First-principles data

HSE06+SOC gives orthorhombic PdS₂ a hole effective mass along the heaviest direction of 2.4 m0, a density-of-states mass m_d* for holes of 1.1 m0 and a valence band effective density of states N_v at 300 K of 2.8e+19 per cm³.
r²SCAN+rVV10 gives CuAu-ordered CuAlSe₂ (space group P4̄m2) a conduction-band effective mass of 0.23 m0.
DFT (r2SCAN) gives Li₂ZnF₄ (space group C2/m) a m_e* (DOS) of 0.67 m0, a conduction-band effective DOS at 300 K of 1.4e+19 per cm³, an E_CB2 − E_CB1 of 4.45 eV, a hole effective mass m_p* of 4.2 m0, a density-of-states mass m_d* for holes of 13 m0 and a valence band effective density of states N_v at 300 K of 1.2e+21 per cm³.
DFT (r2SCAN) gives CaRh₄In (space group F4̄3m) a mean net atomic charge of Ca from Bader analysis of 1.34 e, a mean net atomic charge of Rh from Bader analysis of -0.49 e and a mean net atomic charge of In from Bader analysis of 0.61 e.